Calculated properties

1. hP12-WB2 (P63/mmc): SOGGA density of states within about 0.4 eV of the Fermi level 0.262 states/eV per atom
2. Bi2NiF8 (C2/m, #12): r2SCAN+rVV10 (remark: not the ground state) net magnetic moment 0.18 μB per atom
3. Ta3Ni2 (I4/mmm), (110) surface, 6.7 Å film: r2SCAN+rVV10 density of states within about 0.2 eV of the Fermi level 1.225 states/eV per atom
4. Al2Ga2BP5 (Cm, #8): PET-OMat-S (machine-learned potential) bulk modulus 89 GPa
5. Ruddlesden-Popper Ba2ZrO4 (I4/mmm), C substituting for O (next to 2 Zr), 1 in 20: PBEsol net spin moment of the cell 2 μB
6. Co5Si3 (P63/mcm, #193), neutral cobalt vacancy (VCo) (15-fold site), 32-atom cell: OFR2 density of states within about 0.4 eV of the Fermi level 0.735 states/eV per atom, spin polarisation near the Fermi level -46.16 %, net spin moment of the cell 12.85 μB, largest spin moment on one atom 0.999 μB
7. (100)-oriented SnAu2SrS4 surface (I222, #23), 9.7 Å film: HSE06 electron affinity 3.71 eV
8. Hf3SiN, (110) surface slab, about 10 Å thick (on the ordered crystal's own axes), with Ti for the outermost Hf: r2SCAN (remark: doubtful) work function 3.50 eV